Calculated properties

Pt5NiGe3Si [Amm2] (-2% uniaxial strain along [100]) was studied in GGA-PBEsol, where its V/N equals 15.2 Å3/atom.

Within LDA, SnMoS4 [P-6m2] is found to have a V/N of 18.8 Å3/atom.